Calculated properties

We ran r²SCAN on the (331) facet of thorium oxide (ThO2) (Fm-3m) (top layer O, then Th) and found that its outward displacement of the outermost O atoms relative to the slab centre is -0.07 Å. We ran r²SCAN on the (100) surface of Heusler Rh2MnSn (Fm-3m) (ending in half a plane of MnSn over 2 Rh) and found that its directionally averaged tensile surface stress is 2.6 N/m. We ran r2SCAN+U on CoSr2TeO6 (P2_1/c) and found that its calculated band gap E_g is 2.5 eV. When the (100) surface of Rh2As (Fm-3m) (ending in half a plane of As over 2 Rh) is calculated with r²SCAN, the outward displacement of the outermost As atoms relative to the slab centre is -0.31 Å. We ran r²SCAN on NiAs-type CrSe and found that its ΔE_f is -0.7 eV atom⁻¹. When the oxygen vacancy in lithium indium molybdenum oxide (LiInMo3O8) (P3m1) (site 3d at 0.16 0.84 0.78, in the growth that favours it most) is calculated with r2SCAN with HSE06 band edges, the charge-state +2 formation energy (E_F at the VB maximum) is -0.01 eV, the charge-state +1 formation energy (E_F at the VB maximum) is 0.99 eV, the charge-state 0 formation energy (E_F at the VB maximum) is 2.06 eV, the charge-state -1 formation energy (E_F at the VB maximum) is 4.18 eV and the charge-state -2 formation energy (E_F at the VB maximum) is 6.90 eV. When the (112) facet of praseodymium gold antimonide (PrAuSb2) (P4/nmm) (top layer Sb, then Pr2Au2Sb2) is calculated with r2SCAN+rVV10, the work function φ is 4.3 eV. When the (001) facet of bismuth niobium oxide (Bi4Nb2O11) (P-1) (top layer half a plane of O, then O, from the bulk band edges) is calculated with HSE, the CBM depth below vacuum is 3.7 eV. When Sc vacancy in Sc6TeO12 (R-3) is calculated with HSE (remark: further charges may be stable), the acceptor ionization energy (0/1−) is 1.94 eV, the E_CBM - E(0/1−) is 3.46 eV, the E(1−/3−) - E_VBM is 1.97 eV and the E_CBM - E(1−/3−) is 3.44 eV. When a PbBaSi2O6(110) slab (Cmcm) (top layer Pb, then 2 O) is calculated with r²SCAN, the E_surf is 0.9 J m-2. When a C6H2Cl3OTl(20-1) slab (C2/c) (top layer Cl, then TlHOCl, from the bulk band edges) is calculated with HSE, the ionization energy is 5.4 eV. When a vacancy-ordered double perovskite PtCs2Cl6(110) slab (top layer 2 Cl, then Cs2PtCl2) is calculated with r2SCAN+rVV10, the outward displacement of the outermost Cl atoms relative to the slab centre is -0.04 Å.